{"compound": "ScInGaAlS6", "space_group": "R3", "system": "Zn substituting for Ga, 1 in 4", "method": "HSE06", "calculated width of the largest electronic gap close to E_F [eV]": 1.912, "calculated energy separation between the highest filled and lowest empty states [eV]": 0.260, "net spin magnetization integrated over the cell [μB]": 1, "largest atomic spin magnetic moment [μB]": 0.061}
{"compound": "wurtzite ZnO", "system": "N_O, 4.17% N substitution", "method": "r2SCAN", "net spin magnetization integrated over the cell [μB]": 1, "largest atomic spin magnetic moment [μB]": 0.318}
{"compound": "rutile GeO2", "space_group": "P42/mnm", "system": "(101) surface, 7.2 Å film", "method": "PET-MAD-S 1.6 (machine-learned potential)", "surface energy γ [J/m^2]": 1.74}
{"compound": "3C-SiC", "space_group": "F-43m", "system": "(110) surface, 6.2 Å film, hydrogen-capped", "method": "PBEsol+D3", "IP [eV]": 5.13}
{"compound": "CuCrBr4", "space_group": "P2/m", "system": "Se_Br (next to 1 Cr and 2 Cu), 1/16 substitution", "method": "r2SCAN", "DOS near E_F (about ±0.4 eV) [states/eV per atom]": 0.450, "spin polarization around the Fermi energy [%]": 84.78, "net spin magnetization integrated over the cell [μB]": 11, "largest atomic spin magnetic moment [μB]": 3.071}
{"compound": "Mg4H2O5", "space_group": "P-3m1", "system": "nanosheet, 1L", "method": "revPBE+D3(BJ)", "remark": "doubtful", "electron band mass [m_e]": 0.91}
{"compound": "MgCdZnO3", "space_group": "Cm", "system": "ε_biaxial = +1%, strain plane (11-20)", "method": "PBEsol", "unit cell dimension a [Å]": 5.421, "lattice constant b [Å]": 3.072, "c [Å]": 7.781}
{"compound": "ScGaAlInO6", "space_group": "R3", "method": "PBE0+D3(BJ)", "calculated width of the largest electronic gap close to E_F [eV]": 5.812, "calculated energy separation between the highest filled and lowest empty states [eV]": 5.812}
{"compound": "ordered Hf0.5Zr0.5Si", "system": "(010) thin film, slab thickness of about 11 Å, indexed in the ordered cell, Zr atoms nearest the surface replaced with Nb", "method": "r2SCAN", "DOS near E_F (about ±0.2 eV) [states/eV per atom]": 0.615}
{"compound": "Co2PtNi", "space_group": "Pmmm", "system": "neutral Ni-on-Co antisite, 32-atom cell", "method": "PBEsol", "DOS near E_F (about ±0.4 eV) [states/eV per atom]": 1.158, "spin polarization around the Fermi energy [%]": -63.16, "net spin magnetization integrated over the cell [μB]": 35.96, "largest atomic spin magnetic moment [μB]": 1.801}
{"compound": "InN", "space_group": "F-43m", "system": "(110) surface, d_slab = 5.3 Å", "method": "PBEsol", "surface energy γ [J/m^2]": 1.50}
{"compound": "KNaTeO3", "space_group": "P3", "method": "MS2", "remark": "doubtful: it includes the strain energy of another functional's geometry", "ΔE_mix vs. P-3 K2TeO3 and P-3 Na2TeO3 [meV/atom]": 24.16}
{"compound": "ordered SnS0.5Se1.5", "space_group": "P-3m1", "method": "PBE+D3(BJ)", "mean atomic volume [A^3/atom]": 24.7}
{"compound": "ThWB4", "space_group": "Cmmm", "method": "PBEsol", "DOS near E_F (about ±0.4 eV) [states/eV per atom]": 0.304}
{"compound": "CdIn2Se4", "space_group": "I-42m", "system": "(101) surface, d_slab = 15.5 Å", "method": "HSE06@PBE", "calculated smallest direct gap [eV]": 1.631, "measured": "bulk CdIn2Se4 (β): smallest direct gap = 1.49 eV (300 K, unpolarized, absorption)"}
{"compound": "AgAlTe2", "space_group": "R-3m", "system": "neutral Te_Ag, 28-atom cell, μ_i = μ_i(pure element)", "method": "RPBE", "remark": "doubtful: it includes the strain energy of another functional's geometry", "defect formation energy [eV]": 1.33}
{"compound": "Si3Ge5", "space_group": "P-43m", "method": "GFN1-xTB (tight binding)", "max. Γ phonon freq. (computed cell) [cm⁻¹]": 326.9, "mixing energy relative to Ge and Si in the Fd-3m structure [meV/atom]": -48.16}
{"compound": "GaP", "space_group": "R-3m", "system": "neutral P_Ga, 28 atoms per supercell", "method": "PBE", "mean outward NN displacement Δr around the defect [Å]": 0.045, "maximum host-atom displacement Δr_max [Å]": 0.140}
{"compound": "ordered Hf0.5Zr0.5C", "space_group": "R-3m", "system": "neutral V_Hf, 32-atom cell, μ_i = μ_i(pure element)", "method": "PBE", "remark": "doubtful: it includes the strain energy of another functional's geometry", "defect formation energy [eV]": 9.45}
{"compound": "Hg2ZnTeS2", "space_group": "Cm", "system": "neutral Te_Zn, 30 atoms per supercell", "method": "HSE06+D3(BJ)", "remark": "doubtful", "calculated width of the largest electronic gap close to E_F [eV]": 0.593}
{"compound": "Y3AlN4", "space_group": "R-3m", "system": "(11-20) surface, d_slab = 5.0 Å", "method": "r2SCAN", "electron affinity [eV]": 2.59}
{"compound": "Ti4GaAlC2", "space_group": "P-6m2", "system": "N_C, 1/8 substitution", "method": "PBEsol", "unit cell dimension a [Å]": 3.035, "c [Å]": 13.43, "average distance from the impurity site to the 6 nearest atoms [Å]": 2.074, "relative change in volume per atom [%]": -0.665}
{"compound": "rock-salt TlI", "method": "PBE", "unit cell dimension a [Å]": 7.126, "mass density [g/cm^3]": 6.081, "average nearest-neighbor distance ⟨d_NN⟩ [Å]": 3.563, "shortest interatomic distance [Å]": 3.563, "measured": "TlI (Cmcm): density = 7.09 g/cm³ (specific gravity)"}
{"compound": "ordered TaGa0.5Al0.5", "space_group": "Pmmm", "method": "r2SCAN", "remark": "doubtful: it includes the strain energy of another functional's geometry", "formation energy per atom [eV per atom]": -0.22}
{"compound": "alpha-GaF3", "system": "neutral F_i, 32 atoms per supercell", "method": "HSE06@PBE", "remark": "doubtful", "calculated width of the largest electronic gap close to E_F [eV]": 4.544, "measured": "undoped GaF3 (R-3c): band gap = 9.8 eV"}
{"compound": "Sb6STe8", "space_group": "C2/m", "method": "PET-OMat-S+D3(BJ) (machine-learned potential)", "modulus of rigidity (Hill average) [GPa]": 15.12, "Hill-averaged Young's modulus [GPa]": 37.90, "Poisson's ratio ν_H in the Hill approximation": 0.253}
{"compound": "YLuSe2F2", "space_group": "R-3m", "system": "(11-20) surface, d_slab = 6.1 Å", "method": "HSE06", "electron affinity [eV]": 2.51}
{"compound": "TiPdSi2", "space_group": "Pmc21", "system": "(010) surface, d_slab = 4.8 Å", "method": "optB88-vdW", "IP [eV]": 4.81}
{"compound": "ZrTe2", "space_group": "P-3m1", "system": "nanosheet, 1L", "method": "LDA", "cleavage energy [J/m^2]": 0.36}
{"compound": "LaPtGe", "space_group": "I41md", "system": "(110) surface, d_slab = 4.5 Å", "method": "PBEsol", "surface energy γ [J/m^2]": 1.11}
{"compound": "Ga3AlN4", "space_group": "Pm", "method": "PBE", "unit cell dimension a [Å]": 5.194, "lattice constant b [Å]": 3.195, "c [Å]": 5.532, "mass density [g/cm^3]": 5.285, "average nearest-neighbor distance ⟨d_NN⟩ [Å]": 1.935, "β (conventional cell) [degrees]": 90.04}
{"compound": "delta-WN", "space_group": "P-6m2", "system": "(11-20) surface, 5.7 Å film", "method": "PBE", "work function φ [eV]": 4.47, "measured": "WN (phase not stated): work function = 5 eV (capacitor top electrode material)"}